First-principles data

ωB97M-V/SMD//B3LYP-D4 with 12 explicit outer waters plus a DLPNO-CCSD(T) correction found without them gives [Hf(OH)₄(H₂O)₂](aq) + C₂H₆O₂ ⇌ [Hf(C₂H₅O₂)(OH)₃(H₂O)](aq) + 2 H₂O (ligand, in any protonation state: ethylene glycol) (remark: not checked against measurements, and ωB97M-V/SMD's mean absolute error on binding constants is 1.8 log units) a base-10 logarithm of the equilibrium constant at 25 °C of 2.6.
r²SCAN+rVV10 gives a free-standing (001) film of 6 cation layers cut from antipolar orthorhombic (Pbca) HfO2 (indexed on a 10.0 × 5.2 × 5.0 Å cell, bare) (remark: this method missed its lab check) a Δd_1,2/d_bulk (cation layers counted from the surface, average of both surfaces) of -9.8 %, a Δd_2,3/d_bulk (cation layers counted from the surface, average of both surfaces) of 2.0 % and a Δd_3,4/d_bulk (cation layers counted from the surface, average of both surfaces) of -0.2 %.
RPBE predicts that W (Im3̄m, #229) (under a constant hydrostatic pressure of 8 GPa, in tension along [100], other stresses relaxed, stress and strain counted from the hydrostatic state) has a true tensile stress σ at ε = 1% of 4.19 GPa, a true tensile stress σ at ε = 2.5% of 9.91 GPa, a true tensile stress σ at ε = 5% of 17.9 GPa, a true tensile stress σ at ε = 7.5% of 24.2 GPa, a true tensile stress σ at ε = 10% of 27.8 GPa and a true tensile stress σ at ε = 12.5% of 28.9 GPa.
ωB97X-D3(BJ) gives an intermediate of the gas-phase silylation Pt(CH3)2(cod) + SiH4 → Pt(SiH3)(CH3)(cod) + CH4 (singlet, whose only reacting bonds are the old Pt-C and the new Pt-Si; cod: 1,5-cyclooctadiene) a H-C bond distance (bond that forms during the reaction) of 2.46 angstrom and a bond order (Mayer) of the H–C bond formed on going from reactants to products of 0.03.